{"compound": "hydroxylated monoclinic ZrO2(-111), with 4.5 bridging OH per nm²", "system": "reaction [C2H3O2]* + MoCl5 → Cl* + [C2H3O2]MoCl4* at a full inhibitor layer of acetic acid (bound by AcOH + OH* → C2H3O2* + H2O; 4.5 per nm²), less one molecule per cell,, 1.33 nm² cell", "method": "rev-vdW-DF2//r²SCAN+rVV10", "remark": "not checked against measurements; in the adsorbed product the ligand only bridges to the surface", "energy change of reaction from isolated reactants to adsorbed products [eV]": -0.93}
{"compound": "Pt(MeCp)(CH3)3 adsorbed on Si-terminated PtSi(011) (axes b < a < c)", "method": "optB88-vdW//rev-vdW-DF2", "remark": "the same calculation in rev-vdW-DF2 missed its lab check on binding energies", "free energy of adsorption with harmonic vibrational contributions at 200 °C and 10 Pa [eV]": 0.32, "free energy of adsorption with harmonic vibrational contributions at 300 °C and 10 Pa [eV]": 0.60, "free energy of adsorption with harmonic vibrational contributions at 400 °C and 10 Pa [eV]": 0.89}
{"compound": "reaction Zn(GeH3)Cl(g) + e⁻ → ZnCl⁻(g) + GeH3⁺(g) + e⁻", "method": "B2GP-PLYP-D3(BJ)//ωB97X-D3(BJ)", "remark": "not checked against measurements", "reaction threshold energy from thermochemistry at 0 K [eV]": 8.78}
{"compound": "wurtzite GaN", "space_group": "P63mc", "system": "Na on Ga's site, charge +1, spin 3/2, about C3v symmetry, nucleus: Ga with 4 N at 1.94 to 1.95 Å, 3.45 Å from the atom with the most spin, mean of 3 alike", "method": "HSE", "remark": "the isotropic part lacks core polarization", "smallest-magnitude principal value of the ⁶⁹Ga hyperfine tensor [MHz]": -3.09, "gallium-69 hyperfine parameter along the principal axis of second-strongest coupling [MHz]": -3.66, "largest-magnitude principal value of the ⁶⁹Ga hyperfine tensor [MHz]": -3.79}
{"compound": "sinoite (Si2N2O)", "system": "N(O)–V(O) center, charge +2, spin 1/2, about Cs symmetry, nucleus: Si with 1 O at 1.61 Å and 3 N at 1.70 to 1.75 Å, 4.18 Å from the atom with the most spin, mean of 2 alike", "method": "HSE", "remark": "the isotropic part lacks core polarization", "²⁹Si HFC A_xx (principal value of smallest magnitude) [MHz]": -2.87, "intermediate-magnitude principal value of the ²⁹Si hyperfine tensor [MHz]": -3.07, "²⁹Si A-tensor eigenvalue of greatest magnitude [MHz]": -4.84}
{"compound": "Hf0.5Zr0.5O2, tetragonal, S.G. P42/nmc, 6.25% of cation sites occupied by Ti", "system": "fully relaxed Hf15Zr15Ti2O64 supercell, one special quasi-random structure", "method": "HSE06 on r²SCAN+rVV10 geometries", "remark": "not checked against measurements", "E_HOMO − E_HOMO(polar Pca2_1 phase), anion-aligned [eV]": -0.15, "conduction-band-minimum shift from the polar Pca21 phase's value, anion-aligned [eV]": 0.32}
{"compound": "AlN", "space_group": "P63mc, No. 186", "system": "c-type threading dislocation, screw dislocation, b = [0001], line parallel to b, lowest-energy core configuration found, dipole cell with cores 19 Å apart", "method": "r²SCAN", "remark": "not checked against measurements", "most acute bond angle at the dislocation core [deg]": 82, "upper limit of the bond-angle range at the core [deg]": 162, "minimum relative change in atomic Voronoi volume at the dislocation core, relative to bulk [%]": -10.1, "max. ΔV/V_bulk of the atomic Voronoi cells at the core [%]": 24.5}
{"compound": "RuO3* → RuO2* + O* on Ru(0001) already carrying 7.9 × 10¹⁴ CO/cm²", "system": "surface cell area 1.02 nm²", "method": "harmonic transition-state theory on optB88-vdW//rev-vdW-DF2", "remark": "the same calculation in rev-vdW-DF2 missed its lab check on clean surfaces' barriers", "log₁₀ of the forward rate constant k_f (s⁻¹) at 200 °C": 13.0, "log₁₀ of the forward rate constant k_f (s⁻¹) at 300 °C": 13.1, "log₁₀ of the forward rate constant k_f (s⁻¹) at 400 °C": 13.1, "log₁₀(k_−1/s⁻¹), reverse step, per site with θ = 1 for each reacting adsorbate, T = 300 °C": 5.6}
{"compound": "amorphous oxide with a metal composition of In:Ga:Zn = 1:2:1", "system": "O atom (bonded to 1 In, 1 Ga and 1 Zn at 1.83 to 2.05 Å), quenched, defect-free, sample ID 2", "method": "HSE06 on r²SCAN geometries", "remark": "such values missed their lab check; a learned potential made the glass", "C_Q (e²qQ/h) of ¹⁷O [MHz]": 4.47}
{"compound": "a bilayer of α-In2Se3 (fourfold side up) on α-In2Se3 (fourfold side down) in AbBcA BaCcB stacking", "system": "sites lettered from the bottom, anions in capitals", "method": "r²SCAN+rVV10", "remark": "not checked against measurements; a layer's own planes slip at some shifts, so it may keep its form only by symmetry", "theoretical electronic band gap [eV]": 1.02}
{"compound": "Ti-alloyed polar Pca2₁ ZrO2 with Ti on 3.12% of cation sites", "system": "stress-free, single Zr31TiO64 special quasirandom structure, collective polarization reversal through the Pbcm intermediate with oxygen crossing the cation planes", "method": "r²SCAN", "remark": "the same calculation in r2SCAN+rVV10 missed its lab check; real films switch at far lower fields", "intrinsic coercive field for forward switching, from the steepest slope of the energy path [MV/cm]": 13.8, "intrinsic coercive field from the maximum slope of the switching path, backward [MV/cm]": 13.8}
{"compound": "initially clean Cu(100) after adsorption of 7.9 H atoms per nm²", "system": "1.01 nm² surface cell", "method": "r²SCAN+rVV10", "remark": "a rebuilt layer, which a real surface needn't reach; from a provisional projection", "mean H-Cu ICOHP for added hydrogen bonded to 3 Cu [eV]": -1.34, "average covalent bond order ICOBI between H and Cu for newly added H bonded to 3 Cu": 0.17}
{"compound": "IrBi2", "space_group": "P21/c", "system": "r2SCAN structure, axes b < a < c", "method": "HSE06 + Boltzmann transport with a constant mean free path", "remark": "not checked against measurements; without dispersion, so weakly bound layers or chains may lie too far apart; its Fermi surface is small, so slight doping could change this greatly", "transverse ordinary magnetoresistance Δρ/ρ_0 (three-axis mean, B × mean free path = 100 T·nm) [%]": 5.7, "transverse ordinary magnetoresistance Δρ/ρ_0 (three-axis mean, B × mean free path = 1000 T·nm) [%]": 260, "orbital Δρ/ρ (B ∥ I, three-axis average, Bℓ = 100 T nm) [%]": 1.5, "orbital Δρ/ρ (B ∥ I, three-axis average, Bℓ = 1000 T nm) [%]": 16}
{"compound": "BaF2", "space_group": "Fm-3m, No. 225", "system": "mode I cleavage on (111), cubic fluorite phase", "method": "r²SCAN", "remark": "this method missed its lab check; leaves out plastic flow and lattice trapping", "K_Ic (Griffith) [MPa m^0.5]": 0.228}
{"compound": "amorphous oxide with a metal composition of In:Ga:Zn = 1:3:2", "system": "O atom (bonded to 1 In, 2 Ga and 1 Zn; 2.40 Å from the defect) at an O vacancy holding two H (charge +2; as one H on metal and a hydroxyl; the missing O was bonded to 2 In and 1 Ga; nearest metals Ga at 1.9 Å, In at 2.1 Å, In at 2.2 Å, Ga at 3.2 Å and Ga at 3.2 Å)", "method": "r²SCAN", "remark": "such values missed their lab check; a learned potential made the glass", "C_Q (e²qQ/h) of ¹⁷O [MHz]": -3.43, "asymmetry parameter η of the electric field gradient tensor": 0.59}
{"compound": "gaseous Ti(iPr)Cl3", "system": "name: trichloro(isopropyl)titanium", "method": "ωB97M-V//ωB97X-D3(BJ)", "energy change on structural relaxation of the cation after vertical ionization [eV]": -0.72, "negative-ion energy change on relaxing from the neutral's geometry [eV]": -0.50}
{"compound": "reaction Rh(cod)(Cp)* → Rh(cyclo[CH2CH2CHCHCH2CHCHCH])(Cp)* + H* on Rh(111) precovered with 3.8 NH per nm²", "system": "1.57 nm² cell, cod: 1,5-cyclooctadiene", "method": "optB88-vdW//rev-vdW-DF2", "remark": "the same calculation in rev-vdW-DF2 missed its lab check on clean surfaces' barriers", "activation energy from the adsorbed reactant [eV]": 0.77}
{"compound": "gas-phase reaction Co(CH2CHCH2)(CO)3 → Co(CO)3 + CH2CHCH2", "method": "rev-vdW-DF2//PBE0-D3(BJ)", "remark": "not checked against measurements", "molar enthalpy of reaction at 298 K [kJ/mol]": 272.9}
{"compound": "gaseous Fe(allyl)2", "system": "name: bis(allyl)iron", "method": "binary-encounter-Bethe (BEB) theory on Hartree-Fock orbitals with an ωB97M-V threshold", "remark": "not checked against measurements; Hartree-Fock's electronic state may differ from DFT's", "peak total electron-impact ionisation cross-section [Å²]": 17.7, "peak position of the electron-impact ionization cross section [eV]": 79}
{"compound": "Si", "system": "Au(Si)–Sb(Si) center, M_tot = 1 μ_B at q = +1, M_tot = 2 μ_B at q = 0", "method": "HISS + one-dimensional multiphonon theory with HSE06 coupling", "remark": "the spin is unsure; the carrier changes its orbital on the way; from an extrapolated curve; such values missed their lab check badly, and real capture can be far faster", "σ_p (direct multiphonon, 300 K, q = 0) [cm²]": 1.8e-15}
{"compound": "hydroxylated (-111) surface of monoclinic HfO2 with terminal and bridging OH coverages of 2.3 and 2.3 nm⁻², respectively", "system": "HfCl4 adsorbed, 1.31 nm² supercell", "method": "rev-vdW-DF2//r²SCAN+rVV10", "remark": "not checked against measurements", "adsorption energy for molecular (undissociated) adsorption, negative if favourable [eV]": -2.48}
{"compound": "tetragonal (P42/nmc) ZrO2 with Gd on 12.5% of the cation sites and compensating vacancies on 3.12% of the O sites", "system": "clamped to the polar phase's (001) plane at 0% biaxial strain, in its own lowest orientation, one quasi-random Zr28Gd4O62 cell", "method": "r²SCAN", "remark": "not checked against measurements; the tetragonal cell is distorted, and is tetragonal only on average; 4f levels left out", "theoretical electronic band gap (counting any defect levels) [eV]": 4.35}
{"compound": "gaseous GeH3I", "system": "name: iodogermane", "method": "binary-encounter-Bethe (BEB) theory on Hartree-Fock orbitals with an ωB97M-V threshold", "remark": "not checked against measurements", "total electron-impact ionization cross section Q_ion(10 eV) [Å²]": 0.232, "total electron-impact ionization cross section Q_ion(12 eV) [Å²]": 1.18, "total electron-impact ionization cross section Q_ion(15 eV) [Å²]": 3.00, "total electron-impact ionization cross section Q_ion(20 eV) [Å²]": 5.65, "total electron-impact ionization cross section Q_ion(30 eV) [Å²]": 8.67, "total electron-impact ionization cross section Q_ion(50 eV) [Å²]": 10.3}
{"compound": "Si_Ni at the Σ3 (111)[1-10] STGB in CsCl-type NiAl", "system": "areal solute density 1/0.57 nm⁻²", "method": "GGA-PBEsol", "remark": "not checked against measurements", "E_seg at the most stable segregation site, relative to a substitutional site in bulk NiAl (negative if bound) [eV]": -1.22}
{"compound": "gaseous SeHMe", "method": "PBE0-D3(BJ)", "total dipole moment [D]": 1.36, "highest occupied molecular orbital eigenvalue, ε_HOMO [eV]": -6.49, "theoretical frontier orbital energy gap [eV]": 6.06, "zero-point energy (ZPE) [kJ/mol]": 117.0, "standard molar entropy S°_m(298 K) [J/(mol K)]": 268, "harmonic frequency of the strongest IR band [1/cm]": 2428}
{"compound": "bare Co(0001) surface", "system": "MoCl5 adsorbed on a full inhibitor layer of aniline (bound by aniline → C6H6N* + ½ H2; 2.0 per nm²), less one molecule per cell,, 1.47 nm² supercell", "method": "transition-state theory on r²SCAN+rVV10", "remark": "not checked against measurements; with estimated vibrations", "Arrhenius activation energy of molecular desorption at 400 °C [eV]": 4.97, "log10 of the pre-exponential factor for molecular desorption in s⁻¹ at 400 °C": 17.9, "log10 k_des (k_des in s⁻¹) for desorption of the intact molecule at 250 °C": -30.0, "log10 k_des (k_des in s⁻¹) for desorption of the intact molecule at 400 °C": -19.3, "log10 k_des (k_des in s⁻¹) for desorption of the intact molecule at 550 °C": -12.5}
{"compound": "wurtzite Al0.67Sc0.33N with Ga on 8.33% of the cation sites", "system": "(0001) film at 0% biaxial strain, one quasi-random Al28Sc16Ga4N48 cell, lowest unconstrained path found for polarization reversal in 48 formula units", "method": "HSE06 on r²SCAN+rVV10 geometries", "remark": "not checked against measurements", "polarization switching barrier [meV per formula unit]": 63.9}
{"compound": "Si-O bond breaking by OH⁻(aq) in SiO2 modeled as a SiF3-OSiH3 cluster", "system": "microsolvated by 3 extra waters, 1 mol/L etchant, associative route", "method": "ωB97M-V/SMD//B3LYP-D4", "remark": "this method missed its lab check", "overall free-energy barrier ΔG‡ (25 °C, largest climb from the reactants or any earlier minimum) [kJ/mol]": 66.0, "base-10 logarithm of the per-bond Eyring rate in s⁻¹ at 25 °C and an etchant concentration of 1 mol L⁻¹": 1.2}
{"compound": "gas-phase ion-pair formation e⁻ + Si(NH2)(NMe2) → Si(NMe2)⁺ + NH2⁻ + e⁻", "method": "CCSD(T)//ωB97X-D3(BJ)", "remark": "not checked against measurements", "reaction threshold energy from thermochemistry at 0 K [eV]": 9.86}
{"compound": "C", "space_group": "Fd-3m", "system": "under a constant hydrostatic pressure of 4 GPa, in tension along [111], other stresses relaxed, stress and strain counted from the hydrostatic state", "method": "r²SCAN", "strain enthalpy at 1% tensile strain [meV/atom]": 2.1, "strain enthalpy at 2.5% tensile strain [meV/atom]": 12.9, "strain enthalpy at 5% tensile strain [meV/atom]": 48.8, "strain enthalpy at 7.5% tensile strain [meV/atom]": 103.0, "strain enthalpy at 10% tensile strain [meV/atom]": 170.7, "strain enthalpy at 12.5% tensile strain [meV/atom]": 246.4}
{"compound": "gaseous GaH2(NEt2)", "system": "name: (diethylamido)dihydridogallium", "method": "ωB97X-D3(BJ)", "vibrational zero-point energy [eV]": 4.184}
{"compound": "Al4Ca", "space_group": "I4/mmm", "method": "r²SCAN with spin–orbit coupling", "remark": "not checked against measurements", "ballistic conductance per unit area across the (001) plane [×10¹⁵ S/m²]": 0.257, "ballistic conductance per unit area across the (100) plane [×10¹⁵ S/m²]": 0.445, "ballistic conductance per unit area across the (110) plane [×10¹⁵ S/m²]": 0.448, "ballistic conductance per unit area across the (101) plane [×10¹⁵ S/m²]": 0.424, "ballistic conductance per unit area across the (111) plane [×10¹⁵ S/m²]": 0.437, "mean ballistic G/A, averaged over all planes [×10¹⁵ S/m²]": 0.389}